Simulation summary

one Re atom adsorbed on bare NiSi(010) (Pnma, b < a and b < c) by r2SCAN+rVV10 (remark: the thin slab distorts; the surface is metastable, as it has a lower form) => closest Si separation at the diffusion saddle point (lowest-barrier hop) 2.29 Å, vertical distance above the clean surface's outermost atom at the saddle of the minimum-barrier hop 1.38 Å, Bader partial charge at the lowest-barrier hop's transition state -0.66 e, Hirshfeld spin moment (absolute value) of the diffusing adatom at the top of the lowest hopping barrier 2.78 Bohr magnetons